Compound & Symmetry & Case & Method & Lowest optical phonon at the zone centre (negative if imaginary) [cm⁻¹] & Mean electronic relative permittivity & Long-wavelength refractive index (mean over directions) & Birefringence (extraordinary less ordinary index) \\
\hline
NaLiCuPS$_{4}$ & I-4, tetragonal & ε$_{biax}$ = -0.8% in the (001) plane & r²SCAN & 72.70 & 5.051 & 2.247 & 0.029 \\